At the r2SCAN meta-GGA level, rhombohedral CaGeSi (#166) shows a germanium electric field gradient (V<sub>zz</sub>) of -7.01 ×10²¹ V/m², an electric field gradient asymmetry η at the germanium nucleus of 0.00, a modulus of the germanium nuclear quadrupole coupling e²Qq/h of 33.2 MHz, a frequency of the uppermost Ge NQR line of 5.54 MHz, a silicon electric field gradient (V<sub>zz</sub>) of -3.49 ×10²¹ V/m² and an electric field gradient asymmetry η at the silicon nucleus of 0.00. According to r2SCAN meta-GGA, tetragonal Sn<sub>3</sub>Pt<sub>4</sub>Sr<sub>2</sub>Si (#115) has a strontium electric field gradient (V<sub>zz</sub>) of 0.55 ×10²¹ V/m², an electric field gradient asymmetry η at the strontium nucleus of 0.07, a modulus of the strontium nuclear quadrupole coupling e²Qq/h of 4.05 MHz, a frequency of the uppermost Sr NQR line of 0.676 MHz, a silicon electric field gradient (V<sub>zz</sub>) of -2.18 ×10²¹ V/m² and an electric field gradient asymmetry η at the silicon nucleus of 0.00. According to r²SCAN+U, monoclinic FeZnCuLaO<sub>6</sub> (#7) has a lanthanum electric field gradient (V<sub>zz</sub>) of -15.1 ×10²¹ V/m², an electric field gradient asymmetry η at the lanthanum nucleus of 0.69, a modulus of the lanthanum nuclear quadrupole coupling e²Qq/h of 75.0 MHz, a frequency of the uppermost La NQR line of 15.3 MHz, a copper electric field gradient (V<sub>zz</sub>) of -14.0 ×10²¹ V/m² and an electric field gradient asymmetry η at the copper nucleus of 0.02. According to r²SCAN+rVV10, orthorhombic CdLaTlSe<sub>3</sub> (#63) has a thallium electric field gradient (V<sub>zz</sub>) of -3.93 ×10²¹ V/m², an electric field gradient asymmetry η at the thallium nucleus of 0.62, a lanthanum electric field gradient (V<sub>zz</sub>) of 5.86 ×10²¹ V/m², an electric field gradient asymmetry η at the lanthanum nucleus of 0.68, a modulus of the lanthanum nuclear quadrupole coupling e²Qq/h of 29.2 MHz and a frequency of the uppermost La NQR line of 5.95 MHz. According to r2SCAN meta-GGA, monoclinic UK<sub>2</sub>O<sub>2</sub>Se<sub>2</sub> (#12) has an oxygen electric field gradient (V<sub>zz</sub>) of 0.86 ×10²¹ V/m², an electric field gradient asymmetry η at the oxygen nucleus of 0.58, a modulus of the oxygen nuclear quadrupole coupling e²Qq/h of 0.530 MHz, a frequency of the uppermost O NQR line of 0.150 MHz, a selenium electric field gradient (V<sub>zz</sub>) of -11.5 ×10²¹ V/m² and an electric field gradient asymmetry η at the selenium nucleus of 0.10. At the r²SCAN+rVV10 level, tetragonal Al<sub>2</sub>SbAs (#115) shows an aluminum electric field gradient (V<sub>zz</sub>) of -0.22 ×10²¹ V/m², an electric field gradient asymmetry η at the aluminum nucleus of 0.05, a modulus of the aluminum nuclear quadrupole coupling e²Qq/h of 0.766 MHz, a frequency of the uppermost Al NQR line of 0.230 MHz, an antimony electric field gradient (V<sub>zz</sub>) of 4.00 ×10²¹ V/m² and an electric field gradient asymmetry η at the antimony nucleus of 0.00. According to r²SCAN+rVV10, triclinic C15H16AgN3O3S (P-1) has a silver electric field gradient (V<sub>zz</sub>) of 18.1 ×10²¹ V/m², an electric field gradient asymmetry η at the silver nucleus of 0.64, a sulfur electric field gradient (V<sub>zz</sub>) of -20.1 ×10²¹ V/m², an electric field gradient asymmetry η at the sulfur nucleus of 0.81, a modulus of the sulfur nuclear quadrupole coupling e²Qq/h of 33.7 MHz and a frequency of the uppermost S NQR line of 18.6 MHz. At the r²SCAN+rVV10 level, rhombohedral Bi<sub>3</sub>La<sub>8</sub>AsTe<sub>4</sub> (#166) shows a bismuth electric field gradient (V<sub>zz</sub>) of 3.29 ×10²¹ V/m², an electric field gradient asymmetry η at the bismuth nucleus of 0.04, a modulus of the bismuth nuclear quadrupole coupling e²Qq/h of 33.5 MHz, a frequency of the uppermost Bi NQR line of 5.59 MHz, an arsenic electric field gradient (V<sub>zz</sub>) of 0.86 ×10²¹ V/m² and an electric field gradient asymmetry η at the arsenic nucleus of 0.00. At the r2SCAN meta-GGA level, YCu2Al (P63/mmc) shows an yttrium electric field gradient (V<sub>zz</sub>) of -2.05 ×10²¹ V/m², an electric field gradient asymmetry η at the yttrium nucleus of 0.00, a copper electric field gradient (V<sub>zz</sub>) of 2.28 ×10²¹ V/m², an electric field gradient asymmetry η at the copper nucleus of 0.00, a modulus of the copper nuclear quadrupole coupling e²Qq/h of 12.1 MHz and a frequency of the uppermost Cu NQR line of 6.06 MHz. According to r2SCAN meta-GGA, orthorhombic Cu<sub>6</sub>Ni<sub>6</sub>Sc (#71) has a scandium electric field gradient (V<sub>zz</sub>) of 0.59 ×10²¹ V/m², an electric field gradient asymmetry η at the scandium nucleus of 0.87, a modulus of the scandium nuclear quadrupole coupling e²Qq/h of 3.16 MHz and a frequency of the uppermost Sc NQR line of 0.621 MHz. At the r2SCAN meta-GGA level, cubic Fe<sub>4</sub>VHf (#216) shows a hafnium electric field gradient (V<sub>zz</sub>) of 0.00 ×10²¹ V/m², a vanadium electric field gradient (V<sub>zz</sub>) of 0.00 ×10²¹ V/m², an iron electric field gradient (V<sub>zz</sub>) of -6.34 ×10²¹ V/m² and an electric field gradient asymmetry η at the iron nucleus of 0.00. At the r2SCAN meta-GGA level, monoclinic Sc<sub>3</sub>CSF (#11) shows a carbon electric field gradient (V<sub>zz</sub>) of 0.38 ×10²¹ V/m², an electric field gradient asymmetry η at the carbon nucleus of 0.37, a sulfur electric field gradient (V<sub>zz</sub>) of 2.48 ×10²¹ V/m², an electric field gradient asymmetry η at the sulfur nucleus of 0.07, a modulus of the sulfur nuclear quadrupole coupling e²Qq/h of 4.16 MHz and a frequency of the uppermost S NQR line of 2.08 MHz. At the r2SCAN meta-GGA level, monoclinic Na<sub>2</sub>HPO<sub>4</sub> (#14) shows a hydrogen electric field gradient (V<sub>zz</sub>) of 2.01 ×10²¹ V/m², an electric field gradient asymmetry η at the hydrogen nucleus of 0.19, a modulus of the hydrogen nuclear quadrupole coupling e²Qq/h of 0.139 MHz, a frequency of the uppermost H NQR line of 0.110 MHz, a phosphorus electric field gradient (V<sub>zz</sub>) of 4.87 ×10²¹ V/m² and an electric field gradient asymmetry η at the phosphorus nucleus of 0.51. At the r2SCAN meta-GGA level, triclinic Pd<sub>2</sub>HgRbF<sub>8</sub> (#2) shows a rubidium electric field gradient (V<sub>zz</sub>) of 3.40 ×10²¹ V/m², an electric field gradient asymmetry η at the rubidium nucleus of 0.67, a modulus of the rubidium nuclear quadrupole coupling e²Qq/h of 11.0 MHz and a frequency of the uppermost Rb NQR line of 5.89 MHz. At the r2SCAN meta-GGA level, rhombohedral BaSnF6 (barium tin fluoride) (R-3) shows a barium electric field gradient (V<sub>zz</sub>) of 6.42 ×10²¹ V/m², an electric field gradient asymmetry η at the barium nucleus of 0.00, a modulus of the barium nuclear quadrupole coupling e²Qq/h of 36.6 MHz, a frequency of the uppermost Ba NQR line of 18.3 MHz, a tin electric field gradient (V<sub>zz</sub>) of -4.90 ×10²¹ V/m² and an electric field gradient asymmetry η at the tin nucleus of 0.00. At the r2SCAN meta-GGA level, tetragonal PtTiCa (#129) shows a calcium electric field gradient (V<sub>zz</sub>) of -1.01 ×10²¹ V/m², an electric field gradient asymmetry η at the calcium nucleus of 0.00, a modulus of the calcium nuclear quadrupole coupling e²Qq/h of 0.996 MHz, a frequency of the uppermost Ca NQR line of 0.213 MHz, a titanium electric field gradient (V<sub>zz</sub>) of 2.04 ×10²¹ V/m² and an electric field gradient asymmetry η at the titanium nucleus of 0.00.